Computed values

Cu6GaGe (copper gallium germanide) (space group P-6m2) was studied in DFT-r2SCAN, where its L* (CIELAB colour) equals 83, its redness (a*) equals -8, its CIELAB yellow-blue coordinate b* equals 7 and its C*ab equals 10.
SrPdPtGe2 (strontium palladium platinum germanide) (space group I-4m2) was studied in DFT-r2SCAN, where its L* (CIELAB colour) equals 73, its redness (a*) equals 4, its CIELAB yellow-blue coordinate b* equals 13 and its C*ab equals 14.
Within DFT-r2SCAN, MoNiSi (molybdenum nickel silicide) (space group P2_1/m) is found to have a L* (CIELAB colour) of 77, a redness (a*) of -1, a CIELAB yellow-blue coordinate b* of 6 and a C*ab of 6.
Within DFT-r2SCAN, LaPtAlN (lanthanum platinum aluminum nitride) (space group P4/nmm) is found to have a L* (CIELAB colour) of 57, a redness (a*) of 3, a CIELAB yellow-blue coordinate b* of -8 and a C*ab of 9.
Ti2NiIrCu2Ga2 (space group P-4m2) was studied in DFT-r2SCAN, where its L* (CIELAB colour) equals 76, its redness (a*) equals 1, its CIELAB yellow-blue coordinate b* equals 5 and its C*ab equals 5.
Ti4TaGe3 (titanium tantalum germanide) (space group I4/mcm) was studied in DFT-r2SCAN, where its L* (CIELAB colour) equals 74, its redness (a*) equals 0.00, its CIELAB yellow-blue coordinate b* equals -1 and its C*ab equals 1.
Sc5Se8 (scandium selenide) (space group C2/m) was studied in r²SCAN+rVV10, where its L* (CIELAB colour) equals 59, its redness (a*) equals -1, its CIELAB yellow-blue coordinate b* equals -10 and its C*ab equals 10.
the Sc-Rh-Pt compound Sc6Rh5Pt (space group Cmmm) was studied in DFT-r2SCAN, where its L* (CIELAB colour) equals 73, its redness (a*) equals 8, its CIELAB yellow-blue coordinate b* equals 22 and its C*ab equals 23.
Within DFT-r2SCAN, the Mg-Zn-Al compound Mg2ZnAl (space group Amm2) is found to have a L* (CIELAB colour) of 93, a redness (a*) of -1, a CIELAB yellow-blue coordinate b* of 0.00 and a C*ab of 1.
Within DFT-r2SCAN, the Rh-Pt-Al compound Rh6PtAl (space group C2/m) is found to have a L* (CIELAB colour) of 90, a redness (a*) of 1, a CIELAB yellow-blue coordinate b* of 3 and a C*ab of 3.
Sr2Rh3Si (strontium rhodium silicide) (space group R-3m) was studied in DFT-r2SCAN, where its L* (CIELAB colour) equals 81, its redness (a*) equals -3, its CIELAB yellow-blue coordinate b* equals 5 and its C*ab equals 6.
o-MAX TiMo2AlC2 was studied in DFT-r2SCAN, where its L* (CIELAB colour) equals 73, its redness (a*) equals 4, its CIELAB yellow-blue coordinate b* equals -1 and its C*ab equals 4.
Within DFT-r2SCAN, Sc2RuGeSi (space group C2/m) is found to have a L* (CIELAB colour) of 73, a redness (a*) of 2, a CIELAB yellow-blue coordinate b* of -1 and a C*ab of 3.
Ni8ZnP2 (nickel zinc phosphide) (space group P-1) was studied in DFT-r2SCAN, where its L* (CIELAB colour) equals 78, its redness (a*) equals 2, its CIELAB yellow-blue coordinate b* equals 5 and its C*ab equals 5.
Y2IrTe (space group R3m) was studied in r²SCAN+rVV10, where its L* (CIELAB colour) equals 67, its redness (a*) equals -2, its CIELAB yellow-blue coordinate b* equals -4 and its C*ab equals 5.
Mg3Zn2Ga3 (space group Cmcm) was studied in DFT-r2SCAN, where its L* (CIELAB colour) equals 87, its redness (a*) equals -1, its CIELAB yellow-blue coordinate b* equals -3 and its C*ab equals 3.